hexagonal Ni2Sn (space group #194), at 10 GPa / PBEsol / atomic volume 13 Å³/atom
VPbS2 (space group P63/mmc) / PBEsol / E_form -0.8 eV/atom
tetragonal ordered Hf0.5Zr0.5S2 (space group #119) / PBE (remark: doubtful) / static εr 64
cubic lithium oxide (Li2O) (space group #225), -1.6% biaxial strain in the (111) plane / PBEsol / static εr 7 [expt.: unstrained Li2O (Fm-3m): static permittivity = 6 (at 7-15 GHz, before irradiation, microwave cavity perturbation)]
W3Ru (space group P2/m) / revTPSS / atomic volume 15 Å³/atom
orthorhombic Al4PAs2Sb (space group #38) / LDA / atomic volume 23 Å³/atom
tetragonal ordered Sn0.5Ge0.5O2 (space group #113) / PBEsol / lattice parameter a 4.599 Å / c 6.117 Å / ρ 6.556 g/cc / average nearest-neighbour interatomic distance 1.927 Å / minimum distance from O to its nearest neighbors 1.903 Å / d_max from O to its first coordination shell 2.063 Å
rhombohedral AuZn (space group #166) / PBEsol / ρ 13.96 g/cc / average nearest-neighbour interatomic distance 2.728 Å / lattice parameter a 2.889 Å / c 12.96 Å / mean bond length between the Au site and its 12 nearest neighbours 2.809 Å